| compound | space group | system | functional | remark | net spin moment of the cell [μB] | largest spin moment on one atom [μB] |
|---|---|---|---|---|---|---|
| Sr3Mn2O7 | I4/mmm | neutral Sr vacancy (9-fold site), 48-atom cell | r2SCAN+rVV10 | not the ground state | 26 | 2.531 |
| AmOCl | P4/nmm | neutral Li interstitial, 24-atom cell | mBEEF | - | 49 | 6.244 |